formula & symmetry & method & K$_{0}$ [GPa] & experimental value \\
\hline
wurtzite BeO & P63mc & SevenNet-0 (machine-learned potential) & 208 & bulk modulus 210 GPa (bromellite) \\
Sc4InAl2N7 & R3m & PET-OMat-S (machine-learned potential) & 198 & - \\
rock-salt SnTe & Fm-3m & DFT-LDA & 49 & bulk modulus 43.5 GPa (cubic, 300 K) \\
rock-salt NaBr & Fm-3m & PET-MAD-S 1.6 (machine-learned potential) & 22 & bulk modulus 20 GPa (NaCl type) \\
RbKRhF$_{6}$ & F$\bar{4}$3m & SevenNet-l3i5 (machine-learned potential) & 14 & - \\
Sr$_{3}$CoFe$_{2}$O$_{6}$ & P4/mmm & SevenNet-l3i5 (machine-learned potential) & 94 & - \\
ordered Mg$_{0.75}$Cd$_{0.25}$O & C2/m & MACE-MPA-0 (machine-learned potential) & 138 & - \\
WSiC$_{2}$ & P3m1 & PET-OMat-S (machine-learned potential) & 218 & - \\